Al2 Pt1 Ti1 (Fm-3m, No. 225) (constrained to the TiNiAl2 lattice) was studied in EAM (force field), where its elastic stiffness constant C11 equals 71.25 GPa, its elastic stiffness constant C12 equals 122.1 GPa and its elastic stiffness constant C44 equals 46.73 GPa.
CuAl (Pm-3m) was studied in PBE (remark: doubtful: the cell is unstable against strain in DFT), where its elastic stiffness constant C11 equals 88.08 GPa, its elastic stiffness constant C12 equals 115.5 GPa and its elastic stiffness constant C44 equals 41.94 GPa.
Within MACE-MPA-0 (machine-learned potential), K1 Na1 O1 (F-43m, No. 216) is found to have an elastic stiffness constant C11 of 73.98 GPa, an elastic stiffness constant C12 of 11.39 GPa and an elastic stiffness constant C44 of -3.27 GPa.
Sc2CuGeN4 (P-6m2) was studied in PET-OMAD-S (machine-learned potential), where its elastic stiffness constant C11 equals 170.4 GPa, its elastic stiffness constant C12 equals 210.9 GPa, its elastic stiffness constant C13 equals 135.4 GPa, its elastic stiffness constant C33 equals 183.9 GPa and its elastic stiffness constant C44 equals 50.42 GPa.
Within PBEsol, Bi1 Br6 Li1 (R-3, No. 148) is found to have an elastic stiffness constant C11 of 19.29 GPa, an elastic stiffness constant C12 of 12.12 GPa, an elastic stiffness constant C13 of 13.05 GPa, an elastic stiffness constant C33 of 24.89 GPa and an elastic stiffness constant C44 of 1.26 GPa.
Br1 Co2 N1 (P-4m2, No. 115) (constrained to the Co2NCl lattice) was studied in PET-MAD-S 1.6 (machine-learned potential), where its elastic stiffness constant C11 equals 270.1 GPa, its elastic stiffness constant C12 equals 84.92 GPa, its elastic stiffness constant C13 equals 161.5 GPa, its elastic stiffness constant C33 equals 316.4 GPa and its elastic stiffness constant C44 equals -21.21 GPa.
Within PET-MAD-S 1.6 (machine-learned potential), B1 C2 Li2 (I4/mmm, No. 139) (remark: doubtful: the cell is unstable against strain in DFT) is found to have an elastic stiffness constant C11 of 23.39 GPa, an elastic stiffness constant C12 of 77.32 GPa, an elastic stiffness constant C13 of 40.34 GPa, an elastic stiffness constant C33 of 227.4 GPa and an elastic stiffness constant C44 of 2.06 GPa.
bcc Pb was studied in PBEsol (remark: doubtful: the cell is unstable against strain in DFT), where its elastic stiffness constant C11 equals 31.42 GPa, its elastic stiffness constant C12 equals 53.97 GPa and its elastic stiffness constant C44 equals 20.56 GPa.